DFT results

Crystal & Space group & System & Method & Remark & Result \\
\hline
monoclinic Cd2HgZnS4 & Cm, #8 & - & PBEsol & without LO-TO splitting & highest optical phonon frequency at Γ 312 cm⁻¹ \\
AgBiOTe & Cmme & at 1.5 GPa & HSE06 & - & calculated minimum direct energy gap 1.261 eV \\